Calculated properties

## ZnCs₂S₂ (space group Ibam), Ba(Cs) defect, on 1 of 12 sublattice sites
SOGGA results
remark: doubtful: the moment doesn't fit the electron count, so bands are partly filled on this k-mesh
net spin moment of the cell: 0.816 μB
largest spin moment on one atom: 0.046 μB

## B4Si4Ge4As3P (space group P2)
r2SCAN meta-GGA results
volume: 16.8 Å³/atom

## ZnPd₄Y₂Si₃ (space group P4̄m2)
r2SCAN meta-GGA results
lattice constant a: 4.157 Å
lattice constant c: 10.02 Å

## Ruddlesden-Popper Ba2SnO4 (space group I4/mmm)
HSE06 hybrid DFT results
theoretical widest gap near the Fermi level: 4.370 eV
theoretical gap between filled and empty levels: 4.370 eV

## HfTiNiSi2 (space group I-4m2), Sc substituting for Hf, 1 in 5
r2SCAN meta-GGA results
substitution energy: -0.57 eV

## ordered In₀.₂₅Al₀.₇₅P₀.₂₅As₀.₇₅ (space group P3m1), neutral V(As) defect (site 2 of 3), supercell of 32 atoms
r2SCAN meta-GGA results
remark: doubtful: the moment doesn't fit the electron count, so bands are partly filled on this k-mesh
theoretical gap between filled and empty levels: 0.000 eV

## In₃Te (0 0 1) surface (space group Pnma), 12.9 Å thick film
DFT (PBEsol) results
mean distance to the nearest neighbour: 3.028 Å
distance between the film's outermost nuclei: 11.46 Å
shortest distance between two atoms: 2.986 Å

## Li2BaMg2Si2 (space group R-3m), Au substituting for Li, 1 in 14
r²SCAN+SOC results
density of states within about 0.4 eV of the Fermi level: 0.132 states/eV per atom